Simulation summary

At the r2SCAN meta-GGA level, Ba2Pt2Ga2SnPbGe2 (C2) shows an enthalpy of formation of -0.68 eV atom⁻¹.
At the r2SCAN meta-GGA level, La4Al3InSe8 (Cm) shows an enthalpy of formation of -1.58 eV atom⁻¹.
At the PET-MAD-S 1.6+D3(BJ) (machine-learned potential) level, Sr2ZnNBi (P21/m) shows an enthalpy of formation of -0.89 eV atom⁻¹.
According to HSE06 hybrid DFT, Ti5In2Sn (I4/mmm) (remark: doubtful: it includes the strain energy of another functional's geometry) has an enthalpy of formation of -0.28 eV atom⁻¹.
At the HSE06 hybrid DFT level, Nb6TeS (Pm-3) shows an enthalpy of formation of -0.24 eV atom⁻¹.
According to HSE06 hybrid DFT, La2InGaO6 (C2/m) has an enthalpy of formation of -2.72 eV atom⁻¹.
According to PET-MAD-S 1.6 (machine-learned potential), Y2Pt2In (P4/mbm) has an enthalpy of formation of -1.20 eV atom⁻¹.
At the r2SCAN meta-GGA level, ZnHg2BiI3 (Pm) shows an enthalpy of formation of -0.36 eV atom⁻¹.
According to SevenNet-0 (machine-learned potential), GaAlSbP (Pm) has an enthalpy of formation of -0.29 eV atom⁻¹.
According to r2SCAN meta-GGA, Ge2Sn2SeSTe2 (Pm) (remark: doubtful: it includes the strain energy of another functional's geometry) has an enthalpy of formation of -0.19 eV atom⁻¹.
According to PET-OMAD-S+D3(BJ) (machine-learned potential), Al5PSb4 (R3m) has an enthalpy of formation of -0.08 eV atom⁻¹.
According to DFT-LDA, NbIrCo (P63/mmc) (remark: doubtful: it includes the strain energy of another functional's geometry) has an enthalpy of formation of -0.42 eV atom⁻¹.